Calculated properties

| formula | symmetry | system | method | remark | result |
|---|---|---|---|---|---|
| isolated Ru adatom at the B step of Ru(0001) (triangular microfacet) whose edge row has Sn in every third site | - | - | transition-state theory on RPBE with PBEsol's prefactor | the same calculation in r2SCAN+rVV10 missed its lab check on barriers; functionals disagree on its spin; the added element's arrangement is assumed; the prefactor is assumed, and may be tenfold off | exchange rate per path for step descent at 25 °C 1.4e+08 s⁻¹; exchange rate per path for step descent at 100 °C 1.1e+09 s⁻¹; exchange rate per path for step descent at 250 °C 1.1e+10 s⁻¹; exchange rate per path for step descent at 400 °C 4e+10 s⁻¹ |
| CF2 precursor or reactant on a fluorinated monoclinic HfO2(-111) surface with 18.3 fluorine atoms per nm² | - | coverage 0.76 per nm², intact | ωB97M-V//r2SCAN+rVV10 | not checked against measurements; the surface is metastable, as it has a lower form | adsorption energy (negative if bound) -0.91 eV |
| amorphous SiO2 with 4.1 F per nm² | - | reaction Mo(CO)6 → Mo(CO)5* + CO, 1.45 nm² cell | ωB97M-V//r2SCAN+rVV10 | r2SCAN+rVV10 missed its lab check on barriers; one patch of a glass that a learned potential made; the saddle may be that of another motion; the slab has a lower form | activation barrier from the adsorbed state 1.47 eV; transition-state energy relative to the separated reactants 0.79 eV |
| isolated neutral K–Au atom pair | - | lowest electronic state found, spin-unrestricted | scalar-relativistic r2SCAN | - | expectation value of the total spin-squared operator S² at r = 0.3 Å 2.01; expectation value of the total spin-squared operator S² at r = 0.35 Å 2.01; expectation value of the total spin-squared operator S² at r = 0.4 Å 2.01; expectation value of the total spin-squared operator S² at r = 0.45 Å 2.02; expectation value of the total spin-squared operator S² at r = 0.5 Å 2.01; expectation value of the total spin-squared operator S² at r = 0.6 Å 2.00 |
| Si dangling bond (backed by two O and one Si) with added Cl near the interface of SiO2 on Si0.75Ge0.25(110) strained to Si | - | 1.4 Å into the amorphous SiO2 from interface 1 | r2SCAN | one site in one model; shallow levels aren't counted; a lower structure may be missing | charge state stable throughout the band gap of Si0.75Ge0.25 0.00 e |
| bare Ru(0001) against SiOCH (modelled by methylated amorphous SiO2 with 2.8 Si-CH3 and 1.4 OH per nm²) | - | initial uptake of (2,4-dimethylpentadienyl)(ethylcyclopentadienyl)ruthenium after the inhibitor acetic acid (100 Pa; a layer with a one-molecule gap in each cell wherever it stays, which leaves SiOCH with none), precursor at 10 Pa | transition-state theory on optB88-vdW//r2SCAN+rVV10 (no better than guessing on published processes) | r2SCAN+rVV10 missed its lab check on sticking probabilities; first steps on ideal surfaces, not a film's selectivity; one patch of a glass that a learned potential made; the limits are for a further step that takes 1 s or no time; the slab may have a lower form; this approach missed its lab check on selectivity; uptake on Ru(0001) is rough; uptake on SiOCH may be too low | lower bound on log10 of the ratio of uptake rates, Ru(0001) to SiOCH, at 150 °C -9.0; log10(uptake rate on Ru(0001) / uptake rate on SiOCH) at 150 °C, upper limit -7.5 |
| ScF3(100) slab at its fivefold-coordinated site | - | reaction ScCl* + F* + SiCl4(g) → ScCl2* + SiFCl3(g) at a top Sc atom (originally bonded to 5 F), 1.62 nm² cell | r2SCAN+rVV10 | not checked against measurements; a state may be metastable | ligand-uptake reaction energy -0.24 eV |
| H interstitial in amorphous In-Ga-Zn-O (In:Ga:Zn = 5:1:3) | - | charge -1, as a hydroxyl whose O is bonded to Zn at 1.91 Å, In at 2.14 Å, In at 2.47 Å, with the next O 1.67 Å from H | r2SCAN | a learned potential made the glass; this method's wavenumbers just missed their lab check | harmonic O–H stretch wavenumber 3111 cm^-1; d(O–H) 0.993 angstrom; Bader charge of the hydrogen atom 0.62 e |
| rhombohedral perovskite lanthanum aluminate | - | Sb_La center | HSE06 | a further charge may be stable | most positive thermodynamically stable charge state 2 e; minimum stable charge state 0.00 e |
| gaseous GaMe(SH) | - | name: methyl(sulfanyl)gallium | B2GP-PLYP-D3(BJ)//ωB97X-D3(BJ) | not checked against measurements | vertical ionization energy 7.59 eV; adiabatic ionization potential 6.57 eV; EA_vert 1.12 eV; EA_adiab 1.62 eV; E(neutral) − E(anion) at the anion's equilibrium geometry 1.96 eV |
| the (20-25)[1-210] symmetric tilt grain boundary in hcp Re | - | - | r2SCAN | not checked against measurements; a lower structure may exist | separation energy per unit area with respect to the crystal's relaxed free surfaces 5.79 J/m^2 |
| oxygen vacancy (V_O) close to the interface between amorphous Al2O3 and amorphous InGaZnO4 | - | 0.4 Å into the amorphous Al2O3 from interface 2 | HISS | one site in one model; shallow levels aren't counted; includes a wider rearrangement of the stack; a lower structure may be missing | charge state stable throughout the band gap of amorphous InGaZnO4 2 e |
| amorphous Si36O75H6 cell representing SiO2 with one OH per six silicon atoms | - | one Ar atom, at one cell's lowest site, centred 3.29 Å from the nearest atom of the undisturbed glass, closest contact Ar to O 3.30 Å | PBE0-D3(BJ) on r2SCAN+rVV10 geometries | not checked against measurements; the glass is a bond-switching model | E_sol (vs. free gas, < 0 if bound) -0.23 eV |
| gas-phase dissociation guan⁺ (rearranged) → (CH3)2NC(N)NCH(CH3)2 + iPr⁺ | - | parent molecule: the neutral radical of the N,N'-diisopropyl-2-dimethylamidoguanidinato ligand | ωB97M-V//ωB97X-D3(BJ) | not checked against measurements | dissociation energy at 0 K 4.90 eV |
| O on Te's site beside a vacancy of Te in the same plane in free-standing monolayer 2H-MoTe2 | - | - | HSE06 | a lower bound, as the guest's own compounds aren't counted; not checked against measurements | formation energy of the neutral defect under Mo-rich conditions, with μ_O referenced to O2 gas 0.18 eV; formation energy of the neutral defect under Te-rich conditions, with μ_O referenced to O2 gas 1.18 eV |
| bare TiN(100) versus amorphous Si3N4 with 4.3 NH2 and 4.3 NH per nm² | - | initial uptake of tricarbonyl(1,3-cyclohexadiene)ruthenium after the inhibitor pyridine (100 Pa; a layer with a one-molecule gap in each cell wherever it stays), precursor at 10 Pa | transition-state theory on rev-vdW-DF2//r2SCAN+rVV10 (no better than guessing on published processes) | this method missed its lab check on sticking probabilities; first steps on ideal surfaces, not a film's selectivity; one patch of a glass that a learned potential made; the slab has a lower form; this approach missed its lab check on selectivity; uptake on TiN(100) may be too low | base-10 logarithm of the TiN(100)-to-Si3N4 uptake rate ratio at 150 °C -7.3 |
| ZrO2:(Ta,N) in the polar Pca2₁ phase, 3.12% cation-site Ta and 1.56% anion-site N | - | stress-free, one quasi-random Zr31TaO63N cell, single domain, axis 1 the long one and 3 along the polarization as counted from fluorite | r2SCAN | not checked against measurements | stiffness coefficient C11 351 GPa; stiffness coefficient C22 389 GPa; stiffness coefficient C33 385 GPa; stiffness coefficient C23 127 GPa; stiffness coefficient C13 101 GPa; stiffness coefficient C12 133 GPa |
| ferroelectric Pca2_1 Hf0.5Zr0.5O2(001) film sandwiched between Mo(110) electrodes under short-circuit conditions | - | 8 cation planes thick, ordered alloy, bcc Mo strained to fit the film, abrupt single-domain model, polarization counted from cubic fluorite, with 1 O removed for each outermost cation at its top interface, polarized away from the top interface | LDA on r2SCAN+rVV10 geometries | the same calculation in HSE06 missed its lab check | Φ_n (P pointing away from the interface) 1.10 eV; electron SBH at the interface on the head side of the polarization vector 1.25 eV; hole injection barrier at the electrode from which the polarization points away 2.88 eV; hole SBH at the interface on the head side of the polarization vector 2.74 eV |
| TiO2 glass | - | reaction Ti-O + H2 → Ti-H + H-O of one molecule with one Ti-O bond, at one 1.87 Å bond picked for a low transition state, with the attacked Ti bonded to 5 O, and the leaving O to 3 Ti at angles of 101° and 124° to the bond | transition-state theory on r2SCAN+rVV10 | not checked against measurements; a learned potential made the glass; other bonds change too; may be several orders of magnitude too high; the search is unsure in glasses with a metal; reducing the cations instead may be far more favourable; includes the molecule's move from another atom, where it may react more easily; the attacked bond doesn't fully break; no tunnelling or back reaction | log10(k/s⁻¹) at 25 °C, with the molecule already next to the bond 7.2 |
| HfF4(100) facet | - | reaction Hf* + 4 F* + 4 HCOOH(g) → Hf vacancy + Hf(HCOO)4(g) + 4 HF(g) at a top Hf atom (originally bonded to 6 F), 1.52 nm² cell | HSE06-D3(BJ)//r2SCAN+rVV10 | r2SCAN+rVV10 missed its lab check on which materials etch | total reaction energy per atom removed 3.96 eV |
| near-surface H out-diffusion in Mo(110) | - | the most weakly bound atom of an adsorbed layer of 14.3 H atoms/nm² (8 per cell), with the others left on the surface, from its most stable site up to 2.15 Å deep to that on the surface | RPBE on rescaled rev-vdW-DF2 geometries | not checked against measurements; the saddle leads to a state with another adatom moved | overall activation barrier E_a (not ZPE-corrected) 0.09 eV |
| TiSi2 (titanium disilicide) | Cmcm | v_Si center | PBEsol | the same calculation in r2SCAN missed its lab check on diffusion in compounds | a-axis diffusion barrier 0.68 eV; diffusion activation energy Q along the a axis, defect formation plus migration, stoichiometric composition at 300 °C 1.73 eV; E_m (∥ a) from the lowest metastable minimum on the path 0.51 eV; activation energy for migration along [010] 1.70 eV; activation energy for diffusion along b (formation + migration), stoichiometric crystal at 300 °C 2.74 eV; c-axis migration barrier 0.28 eV |
| amorphous InGaZnO4 with a low mass density of 4.75 g cm⁻³ | - | O atom (bonded to 2 In and 2 Zn; 3.12 Å from the defect) at interstitial H (charge -1; as H on metal; nearest metals In at 1.9 Å, In at 2.1 Å, In at 2.8 Å, In at 2.8 Å and Zn at 2.9 Å) | LAK on r2SCAN geometries | such values missed their lab check; a learned potential made the glass; the structure isn't a minimum in HSE06; usually not the lowest form at this charge; the sign means little, as η is near 1 | ¹⁷O quadrupolar coupling constant C_Q 1.86 MHz |
| gaseous AlH(OMe)2⁻ | - | doublet, anion of: hydridodimethoxoaluminium | ωB97X-D3(BJ) | the ion is at best metastable | zero-point energy correction 2.419 eV |